Simulation summary

Formula & Space group & System & lab value & Method & Remark & Result \\
\hline
HfSnSe3Te & P3m1 & - & - & PBE+D3(BJ) & - & average DOS within approximately ±0.4 eV of the Fermi level 0.154 states/eV per atom; Voigt–Reuss–Hill shear modulus 20.99 GPa; Young's modulus E in the Hill approximation 52.26 GPa; elastic modulus C$_{11}$ 97.72 GPa; elastic modulus C$_{12}$ 24.63 GPa; elastic modulus C$_{13}$ 13.40 GPa \\
BiSb$_3$Te$_6$ & Cm, monoclinic & - & - & DFT-PBEsol & - & average DOS within approximately ±0.4 eV of the Fermi level 0.176 states/eV per atom \\
In4AlPAs4 & R3m & (11-20) surface, 6.4 Å film & - & PBE+D3 & doubtful: it includes the strain energy of another functional's geometry & surface formation energy 0.7 J/m^2 \\
ordered Si$_{0.5}$Ge$_{0.5}$ (0001) & P-6m2, hexagonal & 6.5 Å film, hydrogen-capped & - & DFT-PBE & doubtful: it includes the strain energy of another functional's geometry & γ (relative to bulk and molecular H$_2$) 0.256 J/m^2 \\
ordered Mg$_{0.25}$Cd$_{0.25}$Zn$_{0.5}$S & P3m1, trigonal & - & - & DFT-PBE & - & electron band mass 0.19 m_e \\
PdSeTe (11-20) & P3m1, trigonal & 7.9 Å film & - & DFT-PBE & - & nearest-neighbor distance averaged over all atoms 2.587 Å; slab thickness d between the centres of the outermost atoms 6.393 Å; minimum interatomic distance 2.551 Å \\
ordered GaP$_{0.375}$As$_{0.375}$Sb$_{0.25}$ & Pm, monoclinic & neutral As antisite on the Ga site (As$_{\mathrm{Ga}}$) (site 2 of 8), 32-atom cell, from the pure elements & - & DFT-r2SCAN & doubtful & defect formation enthalpy ΔH$_f$ 2.2 eV \\
ClCs$_2$F$_5$Pt & I4mm, tetragonal & - & - & PET-MAD-S 1.6 (machine-learned potential) & - & Debye temperature derived from elastic moduli 149.5 K \\
monoclinic MoTe$_2$ & - & As dopant on a Te site (As$_{\mathrm{Te}}$) (site 2 of 4), 12.5% As & - & SCAN & - & average DOS within approximately ±0.4 eV of the Fermi level 0.348 states/eV per atom \\
Cd3SeTe2 & Imm2 & (010) surface, 6.7 Å film & - & PBEsol+D3(BJ) & - & ionization potential (IP) 5.4 eV \\
CdGeSrTe$_4$ (100) & P-42m, tetragonal & 12.6 Å film & - & DFT-PBE & - & EA 4.8 eV \\
Nb & - & - & - & DFT-PBEsol & - & average DOS within approximately ±0.4 eV of the Fermi level 1.357 states/eV per atom \\
Pb$_3$S$_2$Se & Immm, orthorhombic & neutral Pb antisite on the Se site (Pb$_{\mathrm{Se}}$), 30-atom cell, from the pure elements & - & PET-MAD-S 1.6 (machine-learned potential) & - & defect formation enthalpy ΔH$_f$ 3.0 eV \\
HfTa2C3 & P-3m1 & W substituting for Hf, 1 in 4 & - & optB88-vdW & - & average DOS within approximately ±0.4 eV of the Fermi level 0.307 states/eV per atom \\
wurtzite CuCl & P63mc & - & a = 3.91, c = 6.42 Å (high-temperature form, above 412 C); CuCl (zincblende, F-43m): density = 4.136 g/cm³ & DFT-PBE & - & lattice constant a 3.819 Å; lattice parameter c 6.325 Å; ρ 4.115 g/cm^3; nearest-neighbor distance averaged over all atoms 2.332 Å; minimum interatomic distance 2.332 Å \\
Fe2CoNi & P4/mmm & (110) surface, 7.2 Å film & - & MACE-MPA-0 (machine-learned potential) & - & surface formation energy 2.4 J/m^2 \\
cubic perovskite BaO$_3$Zr & - & neutral Zr vacancy defect (Vac$_{\mathrm{Zr}}$), 35-atom cell & - & DFT-PBEsol & - & total spin magnetic moment of the cell 4 μ_B; largest on-site spin moment 0.391 μ_B \\
ordered Ta$_{0.25}$Nb$_{0.75}$N & Imm2, orthorhombic & - & - & DFT-PBEsol & - & lattice constant a 2.954 Å; cell parameter along the b axis 11.03 Å; lattice parameter c 5.118 Å; ρ 10.27 g/cm^3; nearest-neighbor distance averaged over all atoms 2.186 Å; minimum interatomic distance 2.178 Å \\
Si$_5$Sn & P3m1, trigonal & - & - & DFT (LDA) & doubtful: it includes the strain energy of another functional's geometry & E$_{form}$ 0.1 eV per atom \\
CrO$_4$Ta (100) & Pmn2$_1$, orthorhombic & 6.1 Å film & - & DFT-PBEsol & - & nearest-neighbor distance averaged over all atoms 1.820 Å; slab thickness d between the centres of the outermost atoms 6.170 Å; minimum interatomic distance 1.734 Å \\
monoclinic Ba$_2$BiO$_6$Ta (010) & - & 6.0 Å film & - & AM05 & - & EA 1.8 eV \\
Zn2HfSnO6 & Cm & - & - & DFT-PBE & - & mean atomic volume 13 A^3/atom \\
ordered CuIn$_{0.5}$Ga$_{0.5}$Se$_2$ & I-4, tetragonal & Ge dopant on a Ga site (Ge$_{\mathrm{Ga}}$), 1 in 4 & - & PBE+D3(BJ) & - & calculated electronic gap between occupied and empty levels 0.000 eV \\
W7Ta & P-4m2 & - & - & LAK & - & average DOS within approximately ±0.4 eV of the Fermi level 0.421 states/eV per atom \\
Ga4As3P & P-43m & - & - & PET-OMAD-S (machine-learned potential) & - & Voigt–Reuss–Hill shear modulus 38.76 GPa; Young's modulus E in the Hill approximation 97.45 GPa; enthalpy of mixing ΔH$_{mix}$ from the F-43m end members GaP and GaAs 4.363 meV per atom; Poisson's ratio ν$_H$ in the Hill approximation 0.257; empirically predicted hardness H$_V$ 5.853 GPa; polycrystalline P-wave velocity 4.850 km/s \\
Cd$_3$S$_2$Se (010) & Imm2, orthorhombic & 12.6 Å film & - & TPSS & - & calculated band-gap energy 1.5 eV \\
AgS & C2/c & (010) surface, 8.5 Å film & - & DFT-PBEsol & - & average DOS within approximately ±0.2 eV of the Fermi level 0.628 states/eV per atom \\
ordered W$_{0.5}$Mo$_{0.5}$O$_3$ & Pmn2$_1$, orthorhombic & 2D sheet, 2 layers & - & rVV10 & - & nearest-neighbor distance averaged over all atoms 1.791 Å; separation of the outermost nuclei along the surface normal 13.60 Å; average spacing between neighboring layers 7.165 Å \\
MnP-type PtSi (010) & - & 7.3 Å film & - & DFT-PBE & - & surface formation energy 1.4 J/m^2 \\
zinc-blende GaN (110) & - & 6.4 Å film & GaN (wurtzite, P63mc): electron affinity = 4.1 eV (298 K) & PBE0@PBE & - & EA 3.5 eV \\
BrCl$_2$CsSc & P4/mmm, tetragonal & - & - & WC+SOC & - & average DOS within approximately ±0.4 eV of the Fermi level 0.512 states/eV per atom \\
HLi$_4$N (001) & I4$_1$/a, tetragonal & 4.9 Å film & - & HSE06@PBE & - & calculated band-gap energy 2.0 eV \\